low-density a-InGaZnO$_{4}$ (ρ = 4.75 g/cm³), O atom (of a hydroxyl; neighbours In at 2.13 Å (which has 5 O), In at 2.14 Å (6 O); H at 0.965 Å; 0.96 Å from the defect) at interstitial H (charge +1; as a hydroxyl; nearest metals In at 2.6 Å, In at 2.7 Å, Zn at 3.0 Å, Zn at 3.6 Å and Zn at 3.8 Å)
functional: LAK ΔSCF on r²SCAN geometries
remark: a learned potential made the glass; without the cell's charged background, about 0.2 eV higher per unit of positive charge
O 1s XPS binding energy shift vs. the mean over O atoms in the defect-free film: 2.11 eV

quartz (SiO$_{2}$) in P3$_{2}$21, Zr–F complex (Zr$_{\mathrm{Si}}$–F$_{\mathrm{i}}$), charge -1, atom: O with 1 Si at 1.58 Å and 1 Zr at 1.99 Å, 2.0 Å from the defect
functional: r²SCAN ΔSCF
remark: such values missed their lab check
O 1s binding energy shift with respect to the pristine bulk: -2.63 eV
initial-state contribution to the O 1s core-level shift relative to the perfect crystal: -2.05 eV
screening contribution to the O 1s binding-energy shift with respect to the pristine crystal: -0.58 eV

amorphous Y$_{2}$O$_{3}$ film on amorphous SiO$_{2}$, O atom (bonded to 2 Si at 1.61 to 1.63 Å with an angle of 121°; 5.8 Å into the amorphous SiO2 from the interface) in a stack
functional: PBEsol ΔSCF on HSE06 geometries
remark: atoms' shifts narrowly missed their lab check; one small model of the interface; includes this model's interface dipole
O 1s BE shift (reference: mean peak position inside the amorphous Y$_{2}$O$_{3}$ film): 3.07 eV
O 1s binding energy shift without final-state screening, measured from the average line inside the amorphous Y$_{2}$O$_{3}$: 1.23 eV
ΔBE(O 1s) from final-state screening (vs. a-Y$_{2}$O$_{3}$ interior average): 1.84 eV

amorphous Al$_{2}$O$_{3}$ film on amorphous In$_{3}$GaZn$_{2}$O$_{8}$, O atom (bonded to 1 H at 1.00 Å, 1 Zn at 2.11 Å and 2 In at 2.17 to 2.21 Å; bonded to the added H; 7.3 Å into the amorphous In3GaZn2O8 from the interface) at an O vacancy with added 2 H (charge +2; 6.0 Å into the amorphous In3GaZn2O8 from the interface) in a stack
functional: r²SCAN ΔSCF on HSE06 geometries
remark: atoms' shifts narrowly missed their lab check; one small model of the interface; includes a wider rearrangement of the stack; the passivant doesn't stay bonded at the defect
E$_{B}$(O 1s, with defect) − E$_{B}$(O 1s, same atom without defect): 2.77 eV

amorphous ternary oxide containing gallium and zinc in a mole ratio of 1 to 5, O atom (neighbours Ga at 1.78 Å (which has 4 O), Ga at 1.83 Å (4 O), Zn at 2.00 Å (4 O)), non-defective cell, melt-quench realization 1
functional: r²SCAN ΔSCF
remark: not checked against measurements; a learned potential made the glass
O 1s XPS binding energy shift vs. the mean over O atoms in the defect-free film: 0.46 eV

adsorbate-free Mo (110) facet, O atom (in C10H14CuO4; bonded to C and Cu, and to Mo of the surface) of the adsorbed product of the step Cu(acac)2 → Cu(acac)* + acac*, 0.89 nm⁻² coverage
functional: r²SCAN ΔSCF on r²SCAN+rVV10 geometries
remark: not checked against measurements; the product may have lower forms
E$_{B}$(O 1s) + Φ(adsorbate-free surface) − E$_{B}$(O 1s of O bonded to 2 H in gas-phase H$_{2}$O): -3.95 eV
O 1s binding-energy shift excluding final-state relaxation, with the pre-adsorption surface work function added (reference: O bonded to 2 H in gas-phase H$_{2}$O): 1.34 eV
screening contribution ΔE$_{scr}$ to the O 1s XPS shift from O with 2 H nearest neighbours in H$_{2}$O vapour, after adding the surface's pre-adsorption work function: -5.29 eV

amorphous HfO$_{2}$ with 6.7 OH groups/nm², O atom (bonded to 2 H, and to Hf of the surface; donating an H bond to O) of intact adsorbed H2O, 0.84 nm⁻² coverage
functional: PBEsol ΔSCF on r²SCAN+rVV10 geometries
remark: not checked against measurements; one small patch, and a learned potential made the glass
XPS chemical shift of O 1s vs. O bonded to 2 H in H$_{2}$O(g): -2.14 eV

amorphous Ga2O3, O atom (neighbours Ga at 1.89 Å (which has 5 O), Ga at 2.05 Å (5 O), Ga at 2.07 Å (4 O), Ga at 2.16 Å (5 O); 3.45 Å from the defect) at an O vacancy (charge +2; the missing O was bonded to 3 Ga; nearest metals Ga at 2.4 Å, Ga at 2.5 Å, Ga at 2.6 Å, Ga at 3.5 Å and Ga at 3.5 Å)
functional: r²SCAN ΔSCF
remark: not checked against measurements; a learned potential made the glass; includes a lasting rearrangement of the glass; without the cell's charged background, about 0.2 eV higher per unit of positive charge
O 1s XPS binding energy shift vs. the mean over O atoms in the defect-free film: 0.00 eV

amorphous indium gallium zinc oxide with an atomic ratio of In:Ga:Zn = 1:1:4, O atom (neighbours Ga at 1.92 Å (which has 4 O), Ga at 1.98 Å (4 O), Zn at 2.06 Å (4 O), Zn at 2.09 Å (4 O); 1.46 Å from the defect) at an O vacancy (charge +2; the missing O was bonded to 1 In, 1 Ga and 2 Zn; nearest metals Zn at 1.7 Å, Zn at 2.1 Å, Ga at 2.3 Å, In at 2.7 Å and Zn at 3.1 Å)
functional: LAK ΔSCF on r²SCAN geometries
remark: not checked against measurements; a learned potential made the glass; without the cell's charged background, about 0.2 eV higher per unit of positive charge
O 1s XPS binding energy shift vs. the mean over O atoms in the defect-free film: 1.31 eV

SiO$_{2}$-covered Si(110) (model #2), O atom (bonded to 3 Si at 1.77 to 1.91 Å; 1.8 Å from the defect's centre; 3.1 Å into the amorphous SiO2 from the interface) at a Si dangling bond (backed by three O) (charge +1; 3.2 Å into the amorphous SiO2 from the interface) in a stack
functional: r²SCAN ΔSCF on HSE06 geometries
remark: atoms' shifts narrowly missed their lab check; one small model of the interface
E$_{B}$(O 1s, with defect) − E$_{B}$(O 1s, same atom without defect): 2.30 eV

adsorbate-free Ru (0001) facet, O atom (in MoO2; bonded to Mo, and to Ru of the surface) of the adsorbed product of the step MoO2Cl* → MoO2* + Cl* (earlier: MoO2Cl2 dissociates at its bond to Cl), 0.99 nm⁻² coverage
functional: PBEsol ΔSCF on r²SCAN+rVV10 geometries
remark: not checked against measurements; the product may have lower forms
O 1s binding energy plus the adsorbate-free surface's work function minus the 1s binding energy of O bonded to Mo in gaseous MoO$_{2}$Cl$_{2}$: -3.60 eV

amorphous indium gallium zinc oxide with an atomic ratio of In:Ga:Zn = 4:2:3, O atom (neighbours In at 2.16 Å (which has 5 O), In at 2.27 Å (5 O), In at 2.29 Å (6 O), In at 2.38 Å (6 O); 2.02 Å from the defect) at an O vacancy (charge +2; the missing O was bonded to 3 In and 1 Ga; nearest metals In at 2.0 Å, In at 2.4 Å, In at 2.7 Å, Ga at 2.9 Å and In at 3.2 Å)
functional: r²SCAN ΔSCF
remark: not checked against measurements; a learned potential made the glass; without the cell's charged background, about 0.2 eV higher per unit of positive charge
O 1s XPS binding energy shift vs. the mean over O atoms in the defect-free film: 0.05 eV